Calculations on an H atom (neighbours In at 1.81 Å (which has 3 O), Zn at 1.82 Å (3 O); nearest O at 2.92 and 2.96 Å) at an O vacancy holding one H (charge +1; as H on metal; the missing O was bonded to 1 In, 1 Ga and 2 Zn; nearest metals In at 2.0 Å, Zn at 2.3 Å, Zn at 2.4 Å, Ga at 2.7 Å and Zn at 3.5 Å) in amorphous multicomponent oxide with In, Ga and Zn cations in a mole ratio of 1:1:2 with HSE06 on r²SCAN geometries (remark: such values missed their lab check, which had only other elements; a learned potential made the glass; includes a lasting rearrangement of the glass) yield a ²H QCC (C_Q) of 0.052 MHz and an electric-field-gradient (EFG) asymmetry η of 0.52.

Calculations on polar orthorhombic (Pca21) Hf0.5Zr0.5O2 with Sb on 6.25% of the cation sites and compensating vacancies on 1.56% of the O sites (zero pressure, single Hf15Zr15Sb2O63 SQS realization, uniform (no nucleation or domain walls) switching through the tetragonal phase) with HSE06 on r²SCAN+rVV10 geometries (remark: the tetragonal structure is distorted) yield a calculated energy band gap (at the transition state) of 3.6 eV.

With PBE0-D3(BJ)/SMD//B3LYP-D4, we obtain for the aqueous cleavage of the Si-Ge bond of Si(OSiH3)3-GeH3 (a cluster model of SiGe under its native oxide) by HF2⁻ (3 further explicit waters, etchant at 1 mol/L, associative path) (remark: this method missed its lab check; B3LYP-D4 and ωB97M-V disagree, so the saddle may be misplaced; ωB97M-V's barriers for Ge and SiGe are far above those from measured etch rates) a ΔG‡(25 °C, largest rise from reactants or any earlier minimum) of 67.0 kJ mol⁻¹ and a log10 of the Eyring rate constant per bond (s⁻¹) at 25 °C and 1 M etchant of 1.0.

With DFT-PBEsol, we obtain for a 4-atom Cu cluster on α-cristobalite SiO2(101) with 4.9 NH2 per nm² (lowest form found, unreacted with the surface) (remark: the same calculation in r2SCAN+rVV10 missed its lab check; may include a change of the surface itself; the surface is metastable, as it has a lower form; the flat form isn't level) an energy gain per atom on clustering of isolated adatoms (positive if clustering is favourable) of 1.26 eV, an energy to remove one atom from the cluster as an isolated adatom of 1.89 eV, an E/atom above the bulk metal of 1.76 eV, an E_bind per atom, free-atom reference (positive = stable) of 2.32 eV and a dissociation energy into adsorbed 2-atom and 2-atom clusters of 1.17 eV.

With scalar-relativistic PBE0, we obtain for an isolated pair of neutral He and Pb atoms (lowest electronic state found, relative to the separate atoms) (remark: not checked against measurements; lacks spin-orbit coupling, which matters here) a V(r = 0.6 Å) of 169.2 eV, a V(r = 0.7 Å) of 104.3 eV, a V(r = 0.8 Å) of 66.40 eV, a V(r = 0.9 Å) of 42.91 eV, a V(r = 1 Å) of 27.94 eV and a V(r = 1.1 Å) of 18.32 eV.

With DFT-PBEsol, we obtain for hexagonal Hf5Ge3 in P63/mcm, no. 193 (r²SCAN geometry) an average Fermi velocity of 4.30 ×10⁵ m/s.

With DFT-HSE06, we obtain for an O atom (bonded to 2 Si at 1.61 to 1.62 Å with an angle of 137°; 4.0 Å from the defect's centre; 2.1 Å into the amorphous SiO2 from the SiO2/HfO2 interface nearest the channel's upper face) at interstitial H (charge -1; 2.2 Å into the amorphous SiO2 from the Si0.75Ge0.25/SiO2 interface at the channel's upper face) in a stack of HfO2/SiO2 on Si0.75Ge0.25(001) strained to Si (remark: one small model of the interface; the alloy is an ordered stand-in; includes a wider rearrangement of the stack; atoms move off their sites) an IAO atomic charge of oxygen in the electronic ground state of -0.93 e.

With transition-state theory on r²SCAN+rVV10, we obtain for HfCl4 adsorbed on a full inhibitor layer of trimethoxy(propyl)silane (bound by Si(nPr)(OMe)3 → SiC6H15O3* + ½ H2; 1.9 per nm²), less one molecule per cell, on clean ruthenium (0001) surface (1.57 nm² supercell, gas pressure 10 Pa) (remark: not checked against measurements; with estimated vibrations) a log10 θ_eq of the intact molecule at 250 °C, neglecting reactions of 0.0.

Calculations on GaN, layered hexagonal, buckling suppressed by constraint, Er dopant on 41.7% of cation sites (σ = 0, single SQS configuration, Ga28Er20N48) with r²SCAN+rVV10 yield a mean atomic charge of Ga from Bader analysis of 1.61 e, a mean atomic charge of Er from Bader analysis of 1.93 e and a mean atomic charge of N from Bader analysis of -1.74 e.

Calculations on a Si atom (bonded to 1 H at 1.47 Å and 3 Si at 2.38 to 2.43 Å; 0.8 Å into the Si from the interface) in a stack of SiO2/Si(001) (model 4) with DFT-HSE06 (remark: one small model of the interface) yield an IAO atomic charge of silicon in the electronic ground state of 0.02 e.

With PBEsol ΔSCF on HSE06 geometries, we obtain for an O atom (bonded to 1 Ga at 1.88 Å, 1 Zn at 1.99 Å and 1 In at 2.17 Å; 4.3 Å into the amorphous InGa3Zn2O8 from the interface) in a stack of amorphous Al2O3 on amorphous InGa3Zn2O8 (remark: atoms' shifts narrowly missed their lab check; one small model of the interface) an O 1s CLS vs. mean BE inside a-InGa3Zn2O8 of -0.42 eV, an initial-state contribution to the O 1s core-level shift relative to the mean line inside the amorphous InGa3Zn2O8 of -0.28 eV and a final-state screening component of the O 1s XPS shift from the mean line in the bulk-like region of the amorphous InGa3Zn2O8 of -0.14 eV.

With r²SCAN with HSE06 band edges, we obtain for an interstitial carbon atom (C_i) in cubic SrTiO3 in Pm-3m, no. 221 (under the most favourable growth conditions for the dopant, Δμ_C = 0 eV relative to the elemental phase) (remark: the perfect host is probably unstable at 0 K; a lower state may be missing; not checked against measurements) a formation energy at the VBM for charge state +4 of -6.06 eV, a formation energy at the VBM for charge state +2 of 0.27 eV, a formation energy at the VBM for charge state +1 of 3.35 eV, a formation energy at the VBM for charge state -1 of 8.12 eV, a formation energy at the VBM for charge state -2 of 11.30 eV and a formation energy with the Fermi level at midgap of 0.61 eV.

Calculations on the dissociative attachment process e + IrH(CO)3 → H⁻ + Ir(CO)3 in the gas phase with PBE0-D3(BJ)//ωB97X-D3(BJ) (remark: not checked against measurements) yield a thermodynamic threshold (T = 0 K) of 2.66 eV.

Calculations on the reaction imidazole → N2C3H3* + H* (by N-H scission) on amorphous Al2O3 surface bearing 7.2 OH groups per nm² (in-plane cell area 1.11 nm²) with r²SCAN+rVV10 (remark: not checked against measurements; one patch of a glass that a learned potential made; the product is barely a minimum; the slab has a lower form) yield a reaction energy from the separated reactants to the adsorbed products of 0.17 eV.

Calculations on wurtzite-type AlN ((0001)-oriented film, +3% biaxial strain) with DFT-PBEsol (remark: the same calculation in r2SCAN+rVV10 missed its lab check) yield a thickness coupling coefficient kt² of 17.1 %.

Calculations on one NH3 molecule in a-SiCN:H with 39 at.% H (modeled as Si36N22C28H54) with transition-state theory on r²SCAN on r²SCAN+rVV10 geometries (remark: not checked against measurements; the glass is a bond-switching model; may hold only below about 10^4 Pa; uncertain by an order of magnitude or more; a real film may be far more permeable; in some cells a lower path may be missing) yield a log10 P (P in mol m⁻¹ s⁻¹ Pa⁻¹, dilute gas, 25 °C, median of 5 cells) of -24.2.

Calculations on a Ga atom (bonded to 4 O; 3.08 Å from the defect) at interstitial H (charge +1; as a hydroxyl; nearest metals Ga at 2.4 Å, Ga at 2.6 Å, Zn at 2.6 Å, Zn at 2.6 Å and Zn at 2.6 Å) in a-Ga-Zn-O (cation ratio Ga:Zn = 1:1) with DFT-r2SCAN (remark: such values missed their lab check; a learned potential made the glass; includes a lasting rearrangement of the glass) yield a NQCC C_Q for Ga-71 of 9.9 MHz and an electric-field-gradient (EFG) asymmetry η of 0.69.

Calculations on a Ga atom (bonded to 4 O; 3.46 Å from the defect) at an O vacancy (charge +2; the missing O was bonded to 1 In, 2 Ga and 1 Zn; nearest metals Ga at 1.9 Å, Ga at 2.2 Å, Zn at 2.3 Å, In at 2.7 Å and Ga at 3.0 Å) in amorphous multicomponent oxide with In, Ga and Zn cations in a mole ratio of 2:3:1 with DFT-r2SCAN (remark: such values missed their lab check; a learned potential made the glass) yield a NQCC C_Q for Ga-71 of -11.2 MHz and an electric-field-gradient (EFG) asymmetry η of 0.36.

With transition-state theory on rev-vdW-DF2//r²SCAN+rVV10 (no better than guessing on published processes), we obtain for the initial uptake of tricarbonyl(2,3-dimethylbutadiene)ruthenium after the inhibitor 3-hexyne (100 Pa; a layer with a one-molecule gap in each cell wherever it stays) on uncovered Ru(0001) compared with a SiOCH surrogate, methylated amorphous SiO2 carrying 2.8 Si-bound CH3 and 1.4 OH per nm² (p_precursor = 10 Pa) (remark: this method missed its lab check on sticking probabilities; first steps on ideal surfaces, not a film's selectivity; one patch of a glass that a learned potential made; the slab may have a lower form; this approach missed its lab check on selectivity; uptake on Ru(0001) is rough; uptake on SiOCH may be too low) a log10[uptake rate on Ru(0001) / uptake rate on SiOCH] at 150 °C of -4.6.

Calculations on α-PbO2-type TiO2 with 4 Ga for Ti and 4 Sb for Ti in 8 formula units (lowest arrangement found, stress-free, space group P2/c) with HSE06 on r²SCAN+rVV10 geometries (remark: not checked against measurements; the α-PbO2-type cell's phonons weren't tested) yield a calculated energy band gap of 3.3 eV.

Calculations on the gas-phase dissociation Si(CH2Ph)F3 → Si(CH2Ph)F2 + F with ωB97M-V//ωB97X-D3(BJ) (remark: not checked against measurements) yield a bond cleavage energy at 0 K of 7.03 eV.

With DFT-PBEsol, we obtain for a cluster of 6 W atoms on the bare TaC(100) surface (without surface reaction) (remark: the same calculation in r2SCAN+rVV10 missed its lab check; a larger cell may hold a lower, longer shape) an energy of the heaped or upright form less the flat-lying form of 0.68 eV.

With PBEsol ΔSCF on r²SCAN+rVV10 geometries, we obtain for a Co atom (in C6H5CoO; bonded to 6 C, and to 3 Ir of the surface) of the adsorbed product of the step CoCp(CO)2 → Co(C5H5)(CO)* + CO* on adsorbate-free Ir(111) (adsorbate coverage of 0.98 per nm²) (remark: its lab check passed, but had no case like this; its calibration, in a metal, may not carry over; the product may have lower forms; less sure for a transition metal in a compound) a BE(Co 2p3/2) relative to the Fermi edge with single-line experimental calibration of 778.71 eV.

Calculations on the gas-phase dissociative electron attachment e⁻ + n-Si4H10 → SiH3SiH2SiH2⁻ + SiH3 (parent molecule: tetrasilane) with B2GP-PLYP-D3(BJ)//ωB97X-D3(BJ) (remark: not checked against measurements) yield a thermodynamic threshold (T = 0 K) of 1.28 eV.